First-principles data

Task: estimate the DFT (r2SCAN) result for near-interface H interstitial in the m-ZrO₂(001)/a-SiO₂ stack (1.5 Å inside a-SiO₂ from interface 1, coordinated by 1 O (q = +1) or 1 Si (q = -1)) (remark: one site in one model; one charge is only metastable; includes a wider rearrangement of the stack; the H stays a proton, with its electrons on the stack's own atoms; not converged with the cell's size; its depth differs with its charge; the same calculation in HSE06 missed its lab check).
Answer: (+1/0) charge transition level above the VBM of monoclinic ZrO₂ 4.45 eV